Calculated properties

Calculations on WMo2Se2Te4 [P3m1] (-1% biaxial strain in the (0001) plane) with r2SCAN+rVV10+SOC yield an average volume per atom of 24 Å³ per atom.